When WMo3O12 [Pm, monoclinic] is calculated with LDA, the average electron effective mass is 0.93 mₑ.
When YLaSi2O7 [C2] is calculated with PBE, the average electron effective mass is 0.60 mₑ.
We ran PBE on HfSnO4 [P2/c, monoclinic] (-1.2% biaxial strain in the (010) plane) and found that its average electron effective mass is 0.46 mₑ.
When SiO2 [Cc, monoclinic] is calculated with PBE+D3(BJ), the average electron effective mass is 0.56 mₑ. When SiO2 (amorphous) is measured, the electron mass is 0.5 m_e (film, tunnelling effective mass, thermally grown thin oxide, Fowler-Nordheim tunnelling).